* single Ru adatom on W(110) with Pt in a quarter of its top layer: transition-state theory on r2SCAN+rVV10 (remark: not checked against measurements; the added element's arrangement is assumed) rate constant k_hop(25 °C) per path, easiest direction 8.7e-09 s⁻¹, rate constant k_hop(100 °C) per path, easiest direction 0.00010 s⁻¹, rate constant k_hop(250 °C) per path, easiest direction 4.7 s⁻¹, rate constant k_hop(400 °C) per path, easiest direction 1800 s⁻¹
* bare Cu(111), bis(cyclopentadienyl)ruthenium adsorbed on a full inhibitor layer of acetic acid (bound by AcOH → C2H3O2* + ½ H2; 6.7 per nm²), 1.48 nm² cell, gas at 10 Pa: transition-state theory on r2SCAN+rVV10 (remark: not checked against measurements; with estimated vibrations) base-10 logarithm of the equilibrium fractional coverage of the intact adsorbate at 250 °C, without reactions -8.9
* gas-phase ion-pair formation e⁻ + SbH2(OEt) → SbH2⁻ + OEt⁺ (rearranged) + e⁻: CCSD(T)//ωB97X-D3(BJ) (remark: not checked against measurements) reaction threshold energy from thermochemistry at 0 K 7.79 eV
* amorphous oxide of In and Ga in the atomic ratio 3:1, O atom (bonded to 1 In and 2 Ga; 2.99 Å from the defect) at an O vacancy (charge 0; the missing O was bonded to 2 In and 1 Ga; nearest metals Ga at 1.6 Å, In at 2.0 Å, In at 2.6 Å, In at 2.9 Å and In at 3.7 Å): HSE06 on r2SCAN geometries (remark: such values missed their lab check; a learned potential made the glass) ¹⁷O QCC (C_Q) 5.01 MHz